Calculations on Ge4Si7C [P3m1] (biaxially strained by +0.75% in the (0001) plane) with DFT-PBEsol yield an elastic strain energy of 1.278 meV per atom and a direction-averaged in-plane stress σip (positive for tension) of 1.465 GPa.